Computed values

the dissociation of adsorbed W(OH)F4 into adsorbed WF4 and OH on the Si-terminated (112) surface of tetragonal WSi2 was studied in RPBE//rev-vdW-DF2 (remark: this method puts whole depositions too far uphill), where its reaction energy E_rxn, non-interacting separate adsorbates equals -0.52 eV. Within r2SCAN+rVV10//rev-vdW-DF2, OBO* dissociation to BO* + O* at the (110) surface of molybdenum (remark: not checked against measurements) is found to have a reaction energy E_rxn, non-interacting separate adsorbates of -0.63 eV. Within r2SCAN+rVV10, the reaction SiMe2(C2H4CF3)(NMe2) → SiC6H13NF3* + CH3* (SiMe2(C2H4CF3)(NMe2) = (dimethylamino)dimethyl(3,3,3-trifluoropropyl)silane) on bare W(110) (1.13 nm² cell) (remark: not checked against measurements) is found to have an E(adsorbed products) − E(separated reactants), with the surface annealed of -3.19 eV. The reaction Hhfac → C5HF6O2* + H* (by C-H scission; Hhfac = hexafluoroacetylacetone (enol)) on clean Ru(0001) surface (lateral cell area: 1.01 nm²) was studied in r2SCAN+rVV10 (remark: not checked against measurements), where its ΔE, separated reactants → adsorbed products equals -2.72 eV. the reaction CH3C(CH2)NC* + O* → CH3C(CH)NC* + OH* on Ni(111) was studied in r2SCAN+rVV10//rev-vdW-DF2 (remark: not checked against measurements), where its reaction energy E_rxn, non-interacting separate adsorbates equals -0.09 eV. Within optB88-vdW//r2SCAN+rVV10, the reaction [C6H12S]H* + RuO4 → [C6H12S]ORuO2(OH)* at a full inhibitor layer of hexanethiol (bound by HexSH → C6H13S* + ½ H2; 6.1 per nm²) on clean Cu(111) surface (lateral cell area: 1.48 nm²) (remark: not checked against measurements; other bonds change too) is found to have a ΔE, separated reactants → adsorbed products of -0.93 eV. Within rev-vdW-DF2, the reaction SiHN(CH3)2* → N(CH3)2* + SiH* on Ni-terminated δ-Ni2Si(100) (axes b < a < c) (remark: not checked against measurements) is found to have a reaction energy E_rxn, non-interacting separate adsorbates of 0.33 eV. the SiN(CH3)2* + H* → HN(CH3)2* + Si* step on the Si-terminated (111) facet of CoSi2 was studied in RPBE//rev-vdW-DF2 (remark: not checked against measurements), where its reaction energy E_rxn, non-interacting separate adsorbates equals 0.29 eV. Within RPBE//rev-vdW-DF2, the reaction C2H6* → C2H5* + H* on N-terminated ε-TaN(10-11) (remark: not checked against measurements) is found to have a reaction energy E_rxn, non-interacting separate adsorbates of -0.57 eV. The reaction [C4H9S]* + Ti(NMe2)4 → NMe2* + [C4H9S]Ti(NMe2)3 (Ti(NMe2)4 = tetrakis(dimethylamido)titanium) at a full inhibitor layer of butanethiol (bound by BuSH + OH* → C4H9S* + H2O; 2.7 per nm²) on amorphous TiO2 surface with an OH density of 4.1 nm⁻² (lateral cell area: 1.46 nm²) was studied in optB88-vdW//r2SCAN+rVV10 (remark: not checked against measurements; one patch of a glass that a learned potential made), where its reaction energy from the separated reactants to the separated products equals 0.37 eV. The reaction Si-CH3 + H2 → Si-H + CH4 of one molecule with one Si-CH3 bond in amorphous porous organosilicate (SiCOH) with a 2:3 molar ratio of methyl groups to silicon (Si27C18O45H54 structural model) (one bond selected for low E_product, r = 1.83 Å, θ(Si–C–X) = 110°/110°/111°, nearest neighbors of attacked Si: 3 O and 1 C, of leaving C: 3 H and 1 Si) was studied in r2SCAN on r2SCAN+rVV10 geometries (remark: the same calculation in r2SCAN+rVV10 missed its lab check on reaction energies; the glass is a bond-switching model), where its final-state energy relative to the free reactant molecule and pristine glass (by-product in the gas phase, negative if exoergic) equals -0.23 eV. the surface reaction cyclo[C(CH2CH3)(SiI3)CHCHCHCH](ads) → EtCp(ads) + SiI3(ads) on NiSi(111) with mixed Ni/Si termination was studied in rev-vdW-DF2 (remark: not checked against measurements), where its reaction energy E_rxn, non-interacting separate adsorbates equals -1.69 eV.